Formula & Theory & Remark & per-path rate constant for hopping in the lowest-barrier direction at 25 °C [s⁻¹] & per-path rate constant for hopping in the lowest-barrier direction at 100 °C [s⁻¹] & per-path rate constant for hopping in the lowest-barrier direction at 250 °C [s⁻¹] & per-path rate constant for hopping in the lowest-barrier direction at 400 °C [s⁻¹] \\
\hline
a single Pt adatom on Ni(111) under 1.5% of biaxial compression & transition-state theory on RPBE & not checked against measurements; only a scale, as the barrier is under 3 kT & 7.9e+10 & 1.4e+11 & 2.8e+11 & 4e+11 \\
Sb monomer on Rh(100) & transition-state theory on PBEsol with r2SCAN+rVV10's prefactor & the same calculation in r2SCAN+rVV10 missed its lab check on barriers & 3e-06 & 0.012 & 160 & 30000 \\